Task: estimate the HSE06 hybrid DFT result for Sb substituting for Sn in PtPd9Sn2 (space group P4/mmm) (1 in 8).
Answer: D(E) averaged from about 0.4 eV below to about 0.4 eV above E_F 0.511 states/eV per atom

Task: estimate the DFT (PBEsol) result for Nb6Ni7 (space group R-3m).
Answer: D(E) averaged from about 0.4 eV below to about 0.4 eV above E_F 1.110 states/eV per atom

Task: estimate the AM05 result for YZnGe (space group P6_3/mmc).
Answer: D(E) averaged from about 0.4 eV below to about 0.4 eV above E_F 0.254 states/eV per atom

Q: What does r2SCAN-L give for the Sb_Ge defect (site 2 of 4) in Sc2Nb3Ge3 (space group Amm2) (substitution level 1/12)?
A: The D(E) averaged from about 0.4 eV below to about 0.4 eV above E_F is 0.541 states/eV per atom.

Task: estimate the PBEsol+SOC result for MnAl10Au2 (space group P1) (two solute atoms near each other).
Answer: D(E) averaged from about 0.4 eV below to about 0.4 eV above E_F 0.467 states/eV per atom, total spin moment per cell 1.489 μ_B, largest atomic spin magnetic moment 1.498 μ_B and maximum on-site orbital magnetic moment (absolute value) 0.021 μ_B

Q: What does mBEEF give for Hf2PdNi3Al2 (space group P3m1)?
A: The D(E) averaged from about 0.4 eV below to about 0.4 eV above E_F is 0.543 states/eV per atom.

Q: What does HSE06 hybrid DFT give for a neutral Zr vacancy (next to 3 C and 3 N) in Zr3CN (space group R3m) (35-atom cell) (remark: doubtful: the average over energy may be far from the value at the Fermi level itself, and can even change the other way)?
A: The D(E) averaged from about 0.4 eV below to about 0.4 eV above E_F is 0.443 states/eV per atom.

Q: What does DFT (PBEsol) give for Sc substituting for Mo in BaMoO3 (space group P63/mmc) (1 in 8)?
A: The D(E) averaged from about 0.4 eV below to about 0.4 eV above E_F is 0.371 states/eV per atom.

Q: What does DFT (PBEsol) give for the K_La defect in Mg9LaY2 (space group R-3m) (substitution level 1/4)?
A: The D(E) averaged from about 0.4 eV below to about 0.4 eV above E_F is 0.883 states/eV per atom.

Q: What does DFT (PBEsol) give for the Ga_Sn^0 defect in LaCu2GaSn (space group P4/nmm) (30-atom supercell)?
A: The D(E) averaged from about 0.4 eV below to about 0.4 eV above E_F is 0.476 states/eV per atom.

Task: estimate the rev-vdW-DF2 result for RhNbSe2Te2 (space group Pm).
Answer: D(E) averaged from about 0.4 eV below to about 0.4 eV above E_F 0.302 states/eV per atom

Q: What does r2SCAN+SOC give for Sr substituting for Y in LaYAgZn (space group P4mm) (1 in 8)?
A: The D(E) averaged from about 0.4 eV below to about 0.4 eV above E_F is 0.833 states/eV per atom.